Calculations on the reaction Ti(CH3CH(CH3)O)4(NH3)* → Ti(CH3CH(CH3)OH)(CH3CH(CH3)O)3(NH2)* on N/Ti-terminated TiN(100) with RPBE//rev-vdW-DF2 (remark: only an estimate, as no saddle converged) yield an activation barrier relative to the adsorbed reactant of 1.33 eV.
With DFT-PBEsol, we obtain for Hf-site co-substituted SrHfO3 perovskite (1 Ga + 1 Ta, 8-f.u. cell) (lowest arrangement found, stress-free, space group P-1, pseudocubic axes a ≤ b ≤ c, single domain at 0 K and fixed strain) (remark: the same calculation in r2SCAN+rVV10 missed its lab check) an isotropic average of the static dielectric tensor of 33.2, a static k-value in the a direction of 33.0, a b-axis static dielectric constant of 31.2 and a static dielectric tensor component εcc of 35.2.
With optB88-vdW//rev-vdW-DF2, we obtain for the (100) surface of CuAl (space group C2/m) (outer planes as cut: Cu/Cu/Al/Al at depths of 0.0/0.2/1.0/1.3 Å, axes: 12.1 × 4.1 × 6.9 Å) (remark: not checked against measurements) a γ_surf (at mid-range chemical potentials) of 1.91 J m⁻².
Calculations on gaseous Pd(allyl)H (name: (allyl)hydridopalladium) with PBE0-D3(BJ)//ωB97X-D3(BJ) (remark: not checked against measurements) yield an IP_vert of 8.28 eV, an IP_ad (cation rearranges during geometry optimization) of 6.72 eV, an E(neutral) − E(anion) with both at the neutral equilibrium geometry of 0.54 eV, an adiabatic electron affinity (EA_a) of 0.89 eV and a negative-ion vertical detachment energy of 1.27 eV.
With DFT-PBEsol, we obtain for (Al + F)-doped rutile TiO2 (8-f.u. cell, 1 Ti replaced with Al, 1 O replaced with F) (most stable candidate in the search, 0% biaxially strained (110) layer with Cm symmetry, rutile prototype axes with b ≥ a, monodomain at 0 K with no strain relaxation) (remark: the same calculation in r2SCAN+rVV10 missed its lab check; the cell is polar, so this may be a frozen ferroelectric's response; undoped rutile TiO2 comes out much too soft) an isotropic average of the static dielectric tensor of 112, a zero-frequency dielectric constant for E ⊥ film plane of 86.7, a static k-value in the a direction of 84.0, a b-axis static dielectric constant of 84.0 and a static dielectric tensor component εcc of 169.
With CCSD(T)//ωB97X-D3(BJ), we obtain for the gas-phase dissociative ionization e⁻ + Sc(OMe)2 → Sc(OMe) + OCH3⁺ (rearranged) + 2 e⁻ (remark: not checked against measurements; spin-contaminated) a 0 K thermochemical limit for the reaction of 11.78 eV.
Calculations on an O atom (neighbours Ga at 1.82 Å (which has 4 O), Zn at 1.94 Å (4 O), Zn at 2.02 Å (4 O); 2.57 Å from the defect) at interstitial H (charge -1; as H on metal; nearest metals Zn at 1.6 Å, Zn at 1.8 Å, In at 2.9 Å, Zn at 3.0 Å and In at 3.3 Å) in non-crystalline In–Ga–Zn oxide with [In]:[Ga]:[Zn] = 1:1:4 with HSE06 on r²SCAN geometries (remark: such values missed their lab check; a learned potential made the glass; usually not the lowest form at this charge) yield a ¹⁷O quadrupole coupling C_Q (eQV_zz/h) of 4.86 MHz and a η (EFG) of 0.61.
With DFT-r2SCAN, we obtain for He migration by the interstitial mechanism in HfO2 (space group Pca21) (path: the lowest for long-range travel along one line, charge 0) (remark: a rival form or path lies close; not checked against measurements) a lowest eigenvalue of the saddle-point elastic dipole tensor relative to the orientation-averaged ground state (positive for lattice expansion) of -2.1 eV, a middle eigenvalue of ΔP = P_saddle − ⟨P_ground state⟩, with ⟨ ⟩ the average over orientations (positive for lattice expansion) of 5.5 eV and a max. principal value of the migration dipole tensor, transition state minus orientational average of the ground state (> 0 for expansion) of 15.4 eV.
With rev-vdW-DF2//r²SCAN+rVV10, we obtain for the reaction [C2H3O2]* + MoO2Cl2 → Cl* + [C2H3O2]MoO2Cl* at a full inhibitor layer of acetic acid (bound by AcOH + OH* → C2H3O2* + H2O; 4.1 per nm²), less one molecule per cell, on a-TiO2 with a surface OH coverage of 4.1 per nm² (1.46 nm² of surface per supercell) (remark: not checked against measurements; from a constrained structure, not a true saddle; one patch of a glass that a learned potential made) an apparent barrier (transition state vs. separated reactants) of -0.21 eV and a transition-state energy relative to the adsorbed state of 0.56 eV.
With B2GP-PLYP-D3(BJ)//ωB97X-D3(BJ), we obtain for the reaction Si(SiH3)(g) + e⁻ → Si(g) + SiH3⁺(g) + 2e⁻ (remark: not checked against measurements) a 0 K thermochemical limit for the reaction of 10.47 eV.
With CCSD(T)//ωB97X-D3(BJ), we obtain for the gas-phase ion-pair formation e⁻ + In(Me-amd) → In⁺ + Me-amd⁻ + e⁻ (Me-amd: N,N'-dimethylacetamidinato) (remark: not checked against measurements) a 0 K thermochemical limit for the reaction of 7.31 eV.
Calculations on a surface O atom (bonded to Si, and to Zr of the adsorbate; 0.1 Å above the adsorbate-free surface's top heavy atom) beside reacted ZrCp(NMe2)3 (turned into C11H24N3Zr (with H from the slab, on O)) on α-cristobalite SiO2(101) with 4.9 single silanols per nm² (coverage 0.61 per nm²) with r²SCAN on r²SCAN+rVV10 geometries (remark: other products may be lower) yield a ground-state partial charge on O from Bader analysis of -1.51 e and a QTAIM charge of O in the presence of the core hole, including the hole's charge of -0.86 e.